Calculated properties

A thin (001)-oriented layer of Zr-Ag-Al compound ZrAgAl (thickness ≈ 11 Å, indices referred to the ordered cell, Hg substituted for the outermost Ag) was studied in GAM, where its work function equals 4.17 eV.
Within LDA (VWN), the La-Rh-In compound LaRh3In4 [Im-3m, no. 229] (remark: doubtful: it includes the strain energy of another functional's geometry) is found to have an E_mix (ref. RhIn and LaIn, both Pm-3m) of 531.2 meV per atom.
Within r2SCAN meta-GGA, the Mn-Fe-Co-Ni compound MnFe5CoNi [Immm, no. 71] is found to have a length of lattice vector a of 5.695 angstrom, a b of 5.727 angstrom and a unit cell dimension c of 5.741 angstrom.
Within DFT (PBEsol), S substituting for C in Hf3CP [Cmcm] (1 in 6) is found to have a N(E) within ~0.4 eV of EF of 0.337 states/eV per atom.
Within HSE06 hybrid DFT, Mn_Ni in hafnium nickel silicide HfNi2Si2 [I4/mmm, no. 139] (substitution level 1/10) is found to have a N(E) within ~0.4 eV of EF of 0.344 states/eV per atom.
Within DFT-LDA, a (10-11)-oriented surface of scandium cobalt germanide ScCo6Ge6 [P6/mmm, no. 191] (film thickness 11.3 Å) is found to have a work function of 4.86 eV.
A (11-20)-oriented surface of strontium copper arsenide SrCuAs [P-6m2, no. 187] (film thickness 8.3 Å) was studied in r2SCAN meta-GGA, where its surface energy per unit area equals 0.92 J/m^2.
The (11-20) surface of RaPbTeO6 [P312] (11.0 Å film) was studied in r2SCAN meta-GGA (remark: doubtful: the cell isn't fully relaxed), where its electron affinity equals 5.15 eV.
Within r²SCAN+D3(BJ), a neutral Li interstitial in InGa5P3As3 [P3m1] (36-atom cell, from the pure elements) is found to have an E_form of 0.50 eV.
Within mBEEF, Rh_Fe (site 1 of 2) in hexagonal BaFeO3 (substitution level 1/6) is found to have a N(E) within ~0.4 eV of EF of 0.272 states/eV per atom, a spin polarization near the Fermi level of -29.49 %, a total magnetic moment per cell of 18.45 Bohr magnetons and a maximum site-projected spin moment of 3.868 Bohr magnetons.
Vac_Al⁰ in Ti-V-Al compound TiVAl2 [I4/mmm, no. 139] (36-atom supercell) was studied in SCAN+rVV10, where its N(E) within ~0.4 eV of EF equals 0.683 states/eV per atom.
Within DFT (PBEsol), Y substituting for Sr in SrMg6Ag2 [P4/mmm] (1 in 4) is found to have a substitutional energy of 0.23 eV.
GaF3 [R-3m] was studied in r2SCAN meta-GGA (remark: doubtful), where its hole effective mass (harmonic mean over directions) equals 2.473 m_0.
Ba2CaMgCd2P2As2 [Cm, no. 8] was studied in DFT (PBEsol), where its cell volume per atom equals 25.4 Å³/atom.
Within SOGGA, ordered Ta2Te2.5Se0.5 [Pm, no. 6] is found to have a N(E) within ~0.4 eV of EF of 0.426 states/eV per atom.
Mo_Cd in wurtzite cadmium sulfide (substitution level 1/18) was studied in r2SCAN meta-GGA (remark: doubtful), where its total magnetic moment per cell equals 0.250 Bohr magnetons and its maximum site-projected spin moment equals 0.183 Bohr magnetons.
Within r2SCAN meta-GGA, P substituting for S in CsLaS2 [R-3m] (1 in 14) is found to have a length of lattice vector a of 4.354 angstrom, a unit cell dimension c of 24.19 angstrom, a ⟨d⟩ from the doped site to its 3 NNs of 3.000 angstrom and a volume change per atom of 0.715 %.
A (11-20)-oriented surface of rubidium mercury bismuth bromide RbHgBiBr6 [P312, no. 149] (film thickness 3.7 Å) was studied in mBEEF (remark: doubtful: it includes the strain energy of another functional's geometry), where its surface energy per unit area equals 0.11 J/m^2.
V_Lu⁰ in sodium lutetium ruthenium hydride NaLuRuH6 [F-43m, no. 216] (36-atom supercell) was studied in DFT (PBEsol), where its total magnetic moment per cell equals 3 Bohr magnetons and its maximum site-projected spin moment equals 0.539 Bohr magnetons.
epsilon-iron monosilicide was studied in PBEsol+DMFT, where its maximum dynamically screened moment of a d shell in the paramagnetic state equals 0.272 Bohr magnetons and its largest equal-time local magnetic moment of any d shell equals 1.602 Bohr magnetons.
ordered CsPbI2.25Br0.75 [Pm, no. 6] was studied in DFT (PBEsol), where its hole effective mass (harmonic mean over directions) equals 1.049 m_0 and its E_mix (ref. CsPbBr3 and CsPbI3, both Pnma) equals 7.960 meV per atom.
the barium lanthanum antimonide BaLaSb [I4/mmm, no. 139] was studied in r²SCAN+SOC, where its N(E) within ~0.4 eV of EF equals 1.056 states/eV per atom.
Within mBEEF, ordered Hf0.25Zr0.75C [R-3m, no. 166] is found to have a N(E) within ~0.4 eV of EF of 0.136 states/eV per atom.
A thin (100)-oriented layer of Mg-Pt-In compound MgPtIn (around 14 angstroms thick, outermost indium swapped out for gallium) was studied in BEEF-vdW, where its N(E) within ~0.2 eV of EF equals 0.252 states/eV per atom.
Nb_La in T′-phase lanthanum cuprate (substitution level 1/10) was studied in HSE06 hybrid DFT, where its N(E) within ~0.4 eV of EF equals 0.072 states/eV per atom.
Zr substituting for Hf in HfPd2Ag [P4/mmm] (1 in 8) was studied in HSE06 hybrid DFT, where its N(E) within ~0.4 eV of EF equals 0.278 states/eV per atom.
Rh_Si in nickel disilicide [Fm-3m, no. 225] (substitution level 1/32) was studied in r²SCAN+rVV10+SOC, where its N(E) within ~0.4 eV of EF equals 0.229 states/eV per atom.
A neutral La vacancy (next to 3 P and 3 S) in La3P2S [P-3m1] (54-atom cell) was studied in r2SCAN meta-GGA (remark: doubtful), where its N(E) within ~0.4 eV of EF equals 0.232 states/eV per atom.
Within r2SCAN meta-GGA, a (010)-oriented surface of Hf3Rh2CuGaAl2 [Amm2, no. 38] (film thickness 12.4 Å) is found to have an average distance from each atom to its closest neighbor of 2.607 angstrom, a film thickness (nucleus to nucleus) of 10.76 angstrom and a shortest interatomic distance of 2.501 angstrom.
A (100)-oriented surface of Nb-Fe compound Nb2Fe [I4/mmm, no. 139] (film thickness 7.8 Å) was studied in r2SCAN meta-GGA, where its surface energy per unit area equals 2.54 J/m^2.
Al substituting for Sn in Au3In4Sn2 [P-3m1] (1 in 8) was studied in optPBE-vdW, where its N(E) within ~0.4 eV of EF equals 0.345 states/eV per atom.
Y substituting for Ti in TiS3 [P21/m] (1 in 8) was studied in rVV10, where its substitutional energy equals -0.48 eV.